Computed values

bare monoclinic-phase HfO2 (-111) substrate, surface Hf atom (bonded to 6 O, and to 2 F of the adsorbate; 1.3 Å below the adsorbate-free surface's top heavy atom) beside the adsorbed product of the step MoF6 → MoF5* + F*, coverage 0.76 per nm² | r2SCAN ΔSCF on r2SCAN+rVV10 geometries (remark: its lab check passed, but had no case like this; its calibration, in a metal, may not carry over; the product may have lower forms; less sure for a transition metal in a compound) | binding energy Eb of the hafnium 4f7/2 level with respect to the vacuum level of the surface without adsorbates (calibrated to one measured line) 21.85 eV